Calculated properties

PET-OMAD-S (machine-learned potential) run on Rh4Bi4Se3S (space group R3), +1.6% uniaxial strain along [11-20] finished: V/N = 20.4 Å³/atom